With GGA-PBE, we obtain for Ag3Au2Ni3Sn4 (space group P2/m) a formation energy of -0.02 eV per atom. Calculations on CrMoN6Ti4 (space group C2/m) (ε_[100] = +3.6%, uniaxial) with GGA-PBE yield a density of states within about 0.4 eV of the Fermi level of 0.454 states/eV per atom, a spin polarisation near the Fermi level of 4.39 % and a largest spin moment on one atom of 2.247 μB. With PW91, we obtain for cubic barium zirconate (space group Pm-3m) (ε_[110] = -2.4%, uniaxial) an energy relative to the unstrained cell of 6.204 meV/atom and a uniaxial stress, positive in tension of -5.493 GPa. With GGA-PBEsol, we obtain for CNTSe (Cu2NiSnSe4) (space group I-4) (+0.5% equibiaxial strain in (110)) a strain normal to the (110) plane of -0.622 %.